| crystal | system | theory | remark | transition-state O–H bond length for the bond being broken [angstrom] | abs(ν_imag) at the TS, rigid slab [cm-1] | net atomic Bader charges summed over the adsorbate in the transition state [e] | zero-point energy contribution to the forward activation barrier [eV] |
|---|---|---|---|---|---|---|---|
| reaction H₂O* → OH* + H* on Ir(111) precovered with 1.9 hfac per nm² | 1.61 nm² cell, hfac: hexafluoroacetylacetonate | rev-vdW-DF2 | the layer rearranges into a higher form than its reference, and a lower one may exist | 1.46 | 1019 | -0.15 | -0.19 |
| HCOOH* → HCOO* + H* on Mo(110) already carrying 7.1 × 10¹⁴ CO/cm² | periodic surface cell of 1.12 square nanometres | rev-vdW-DF2 | the layer rearranges into a higher form than its reference, and a lower one may exist | 1.29 | 1360 | -1.01 | -0.18 |